Simulation summary

- CoH(PF$_{3}$)$_{4}$ on Si-terminated CoSi$_{2}$(111) with a preadsorbed N(CH$_{3}$)$_{2}$ density of 2.7 × 10¹⁴ cm⁻², slab area 1.49 × 10⁻¹⁴ cm² per cell: rev-vdW-DF2 longest intra-adsorbate Co-P bond length 2.08 Å, longest intra-adsorbate F-P bond length 1.59 Å, Co–H bond length in the adsorbate 1.52 Å